Computed values

rev-vdW-DF2 run on AlH(CH₃)₂ on Al/Ni-terminated NiAl(110) in the presence of preadsorbed CH₂CHCH₂ (3.2 × 10¹⁴ cm⁻²), lateral cell area: 0.94 nm² finished: nearest-neighbour Al_ads–Ni_surf distance = 2.48 Å, shortest adsorbate-surface Al-Al bond length = 2.98 Å, nearest-neighbour H_ads–Ni_surf distance = 1.58 Å, longest Al–C bond in the adsorbed species = 2.02 Å, d(Al–H) in the adsorbate = 1.87 Å